Calculated properties

Task: estimate the DFT-r2SCAN result for Y2Pt3PdCd2 in Cm.
Answer: lattice constant a 7.918 Å, lattice constant b 4.585 Å, lattice constant c 8.829 Å, density 11.34 g/cm³, mean distance to the nearest neighbour 2.812 Å and mean distance from Pd to its 11 nearest neighbours 2.937 Å